{"compound": "TaWS2Se2", "space_group": "P3m1, trigonal", "method": "r2SCAN+rVV10", "average DOS within approximately ±0.4 eV of the Fermi level [states/eV per atom]": 0.333}
{"compound": "Ga2NAs", "space_group": "P3m1", "system": "O substituting for N (site 2 of 3), 16.7% O", "method": "PBE+D3", "average DOS within approximately ±0.4 eV of the Fermi level [states/eV per atom]": 0.142}
{"compound": "GaAl3N3P", "space_group": "P3m1, trigonal", "system": "aluminum-site zinc (Zn_Al) (site 3 of 3), 16.7% Zn-doped", "method": "PBEsol", "average DOS within approximately ±0.4 eV of the Fermi level [states/eV per atom]": 0.091}
{"compound": "TiRe2", "space_group": "P6_3/mmc, hexagonal", "method": "PBEsol", "average DOS within approximately ±0.4 eV of the Fermi level [states/eV per atom]": 1.096, "arithmetic mean of the Voigt and Reuss shear moduli [GPa]": 72.27, "VRH Young's modulus [GPa]": 199.5, "elastic stiffness constant C11 [GPa]": 381.8, "elastic stiffness constant C12 [GPa]": 246.0, "elastic stiffness constant C13 [GPa]": 205.3}
{"compound": "Co3PdSi4", "space_group": "R3, rhombohedral", "system": "neutral cobalt on the palladium site (Co_Pd), 32-atom host supercell", "method": "LDA", "average DOS within approximately ±0.4 eV of the Fermi level [states/eV per atom]": 0.334}
{"compound": "TaWS4", "space_group": "P-6m2, hexagonal", "system": "tantalum-site niobium (Nb_Ta), 1/4 substitution", "method": "rev-vdW-DF2", "average DOS within approximately ±0.4 eV of the Fermi level [states/eV per atom]": 0.356}
{"compound": "Ta2MoReS4Te4", "space_group": "Pm, monoclinic", "method": "r2SCAN+rVV10", "remark": "doubtful", "average DOS within approximately ±0.4 eV of the Fermi level [states/eV per atom]": 0.253}
{"compound": "HfTa2C3", "space_group": "P-3m1, trigonal", "system": "neutral tantalum vacancy defect (Vac_Ta) (site 1 of 3), 48-atom host supercell", "method": "MS2", "average DOS within approximately ±0.4 eV of the Fermi level [states/eV per atom]": 0.269}
{"compound": "GaAl3As4", "space_group": "P-3m1, trigonal", "system": "aluminum-site cadmium (Cd_Al) (site 2 of 2), 1/12 substitution", "method": "PBEsol", "average DOS within approximately ±0.4 eV of the Fermi level [states/eV per atom]": 0.339}
{"compound": "Zr2Ti2CN3", "space_group": "R3m, rhombohedral", "system": "neutral nitrogen vacancy defect (Vac_N) (next to 6 Ti), 32-atom host supercell", "method": "r2SCAN", "average DOS within approximately ±0.4 eV of the Fermi level [states/eV per atom]": 0.329}
{"compound": "TiOTe", "space_group": "P3m1, trigonal", "system": "titanium-site antimony (Sb_Ti), 1/9 substitution", "method": "PBEsol", "remark": "doubtful", "average DOS within approximately ±0.4 eV of the Fermi level [states/eV per atom]": 0.438}
{"compound": "Ta2Mo2S5Te3", "space_group": "Cm, monoclinic", "method": "r2SCAN", "remark": "doubtful: the average over energy may be far from the value at the Fermi level itself, and can even change the other way", "average DOS within approximately ±0.4 eV of the Fermi level [states/eV per atom]": 0.427}
{"compound": "Ge3Sn5", "space_group": "Cm, monoclinic", "method": "PBEsol", "average DOS within approximately ±0.4 eV of the Fermi level [states/eV per atom]": 0.182}
{"compound": "HfTiMo2Si4", "space_group": "Pm", "system": "neutral N interstitial, 32-atom cell", "method": "r2SCAN", "average DOS within approximately ±0.4 eV of the Fermi level [states/eV per atom]": 0.502}
{"compound": "fcc technetium", "system": "manganese substitutional (Mn_Tc), 1/27 substitution", "method": "PBE", "average DOS within approximately ±0.4 eV of the Fermi level [states/eV per atom]": 1.096, "spin polarization near the Fermi level [%]": 0.09, "net magnetic moment of the simulation cell (spin only) [μB]": 1.241, "maximum atom-resolved spin moment [μB]": 2.087}
{"compound": "Ti2SiGe", "space_group": "P2/m", "system": "neutral Si-on-Ge antisite, 24-atom cell", "method": "LDA", "average DOS within approximately ±0.4 eV of the Fermi level [states/eV per atom]": 0.666}